Calculated properties

Q: What does hybrid DFT (HSE06) give for Al_Ga with an additional H near the a-SiO2/a-InGaZnO4 interface, model 2 (at a depth of 6.4 Å in amorphous InGaZnO4 from interface 1) (remark: one site in one model; not checked against measurements)?
A: The binding energy (positive if bound) relative to a free H atom (Fermi level at the VBM of amorphous InGaZnO4) is 5.84 eV, the binding energy (positive if bound) relative to a free H atom (Fermi level at mid-gap of amorphous InGaZnO4) is 4.53 eV and the binding energy (positive if bound) relative to a free H atom (Fermi level at the CBM of amorphous InGaZnO4) is 3.22 eV.

Task: estimate the hybrid DFT (HSE06) result for V_O + H near the interface of a-Al2O3 on a-InGa3Zn2O8 (at a depth of 4.9 Å in amorphous InGa3Zn2O8 from interface 1) (remark: one site in one model; a lower structure may be missing; the passivant doesn't stay bonded at the defect; includes a wider rearrangement of the stack; its depth differs with its charge; not checked against measurements).
Answer: binding energy (positive if bound) relative to a free H atom (Fermi level at the VBM of amorphous InGa3Zn2O8) 5.62 eV and binding energy (positive if bound) relative to a free H atom (Fermi level at mid-gap of amorphous InGa3Zn2O8) 4.19 eV

Q: What does DFT (r2SCAN) give for N on O's site with added H near the interface of amorphous Al2O3 on amorphous InGaZn4O7 (6.4 Å into the amorphous InGaZn4O7 from interface 1) (remark: one site in one model; includes a wider rearrangement of the stack; not checked against measurements)?
A: The binding energy (positive if bound) relative to a free H atom (charge +2 before and after) is 3.80 eV, the binding energy (positive if bound) relative to a free H atom (charge +1 before and after) is 3.68 eV, the binding energy (positive if bound) relative to a free H atom (charge 0 before and after) is 4.53 eV, the binding energy (positive if bound) relative to a free H atom (Fermi level at the VBM of amorphous InGaZn4O7) is 3.97 eV, the binding energy (positive if bound) relative to a free H atom (Fermi level at mid-gap of amorphous InGaZn4O7) is 4.13 eV and the binding energy (positive if bound) relative to a free H atom (Fermi level at the CBM of amorphous InGaZn4O7) is 3.46 eV.

Task: estimate the HISS result for substitutional tungsten (W_In) with additional hydrogen near the a-Al2O3/a-In3GaZn2O8 heterointerface (at a depth of 2.5 Å in amorphous In3GaZn2O8 from interface 1) (remark: one site in one model; not checked against measurements).
Answer: binding energy (positive if bound) relative to a free H atom (charge +3 before and after) 2.53 eV